{"compound": "MoSi2-type Au2Al(101) slab", "system": "film thickness 12.4 Å", "method": "EAM (force field)", "surface energy per unit area [J m⁻²]": 1.11}
{"compound": "tetragonal Mg3La4Ge(110) slab", "space_group": "P4/mmm", "system": "film thickness 5.6 Å", "method": "r2SCAN meta-GGA", "surface energy per unit area [J m⁻²]": 0.83}
{"compound": "MgCN2", "space_group": "P63/mmc", "system": "(11-20) surface, 8.1 Å film", "method": "WC", "remark": "doubtful: it includes the strain energy of another functional's geometry", "surface energy per unit area [J m⁻²]": 0.93}
{"compound": "hexagonal Co3Zn(11-20) slab", "space_group": "P-6m2", "system": "film thickness 5.0 Å", "method": "r2SCAN meta-GGA", "surface energy per unit area [J m⁻²]": 2.03}
{"compound": "monoclinic Mg2CdTe3(010) slab", "space_group": "Cc", "system": "film thickness 13.7 Å", "method": "HSE06 hybrid DFT", "surface energy per unit area [J m⁻²]": 0.29}
{"compound": "Zr3Co2Ga4", "space_group": "C2/m", "system": "(110) surface, 14.9 Å film", "method": "DFT (PBEsol)", "surface energy per unit area [J m⁻²]": 1.99}
{"compound": "trigonal CrMoCN(11-20) slab", "space_group": "P3m1", "system": "film thickness 4.2 Å", "method": "HSE06 hybrid DFT", "remark": "doubtful: it includes the strain energy of another functional's geometry", "surface energy per unit area [J m⁻²]": 3.14}
{"compound": "ScAlO3 perovskite(100) slab", "system": "film thickness 10.4 Å", "method": "WC", "remark": "doubtful: it includes the strain energy of another functional's geometry", "surface energy per unit area [J m⁻²]": 1.70}
{"compound": "hexagonal Mg2Ga(10-10) slab", "space_group": "P-62m", "system": "film thickness 20.1 Å", "method": "DFT (PBEsol)", "surface energy per unit area [J m⁻²]": 0.82}
{"compound": "tetragonal La2Sb(101) slab", "space_group": "P4/nmm", "system": "film thickness 8.2 Å", "method": "MACE-MPA-0 (machine-learned potential)", "surface energy per unit area [J m⁻²]": 0.78}
{"compound": "tetragonal Ba2MgF6(100) slab", "space_group": "I4/mmm", "system": "film thickness 6.0 Å", "method": "WC", "remark": "doubtful: it includes the strain energy of another functional's geometry", "surface energy per unit area [J m⁻²]": 0.64}
{"compound": "rhombohedral Au2SnSb2(11-20) slab", "space_group": "R-3m", "system": "film thickness 8.2 Å", "method": "HSE06 hybrid DFT", "remark": "doubtful: it includes the strain energy of another functional's geometry", "surface energy per unit area [J m⁻²]": 0.48}
{"compound": "NbMoSi", "space_group": "Pnma", "system": "(001) surface, 16.1 Å film", "method": "SCAN+rVV10", "remark": "doubtful: it includes the strain energy of another functional's geometry", "surface energy per unit area [J m⁻²]": 2.79}
{"compound": "IrRh3", "space_group": "I4/mmm", "system": "(100) surface, 9.5 Å film", "method": "rev-vdW-DF2", "remark": "doubtful: it includes the strain energy of another functional's geometry", "surface energy per unit area [J m⁻²]": 2.97}
{"compound": "Cr8Ru5", "space_group": "R-3m", "system": "(10-11) surface, 11.8 Å film", "method": "HSE06 hybrid DFT", "remark": "doubtful: it includes the strain energy of another functional's geometry", "surface energy per unit area [J m⁻²]": 3.07}
{"compound": "tetragonal Cu2CdSiS4(100) slab", "space_group": "I-42m", "system": "film thickness 8.1 Å", "method": "r2SCAN meta-GGA", "surface energy per unit area [J m⁻²]": 0.94}
{"compound": "MnCu4S5", "space_group": "I-4", "system": "(100) surface, 8.1 Å film", "method": "DFT (PBEsol)", "surface energy per unit area [J m⁻²]": 0.54}
{"compound": "orthorhombic BaIr2In5(100) slab", "space_group": "Immm", "system": "film thickness 8.7 Å", "method": "HSE06 hybrid DFT", "remark": "doubtful: it includes the strain energy of another functional's geometry", "surface energy per unit area [J m⁻²]": 0.93}
{"compound": "orthorhombic Ba2PdO3(001) slab", "space_group": "Immm", "system": "film thickness 13.2 Å", "method": "r2SCAN meta-GGA", "surface energy per unit area [J m⁻²]": 0.50}
{"compound": "orthorhombic Sc5Sb4Se(001) slab", "space_group": "Immm", "system": "film thickness 10.1 Å", "method": "DFT (PBEsol)", "surface energy per unit area [J m⁻²]": 1.20}
{"compound": "orthorhombic La5NiTe2(100) slab", "space_group": "Pbam", "system": "film thickness 12.1 Å", "method": "HISS", "remark": "doubtful: it includes the strain energy of another functional's geometry", "surface energy per unit area [J m⁻²]": 0.61}
{"compound": "rhombohedral ordered GeS0.4Se0.4Te0.2(11-20) slab", "space_group": "R3m", "system": "film thickness 3.9 Å", "method": "HSE06 hybrid DFT", "surface energy per unit area [J m⁻²]": 0.13}
{"compound": "tetragonal AuAg5(110) slab", "space_group": "P4/mmm", "system": "film thickness 6.1 Å", "method": "EAM (force field)", "surface energy per unit area [J m⁻²]": 0.99}
{"compound": "MgIn2Se4", "space_group": "I-42m", "system": "(101) surface, 5.2 Å film", "method": "MACE-MPA-0 (machine-learned potential)", "surface energy per unit area [J m⁻²]": 0.31}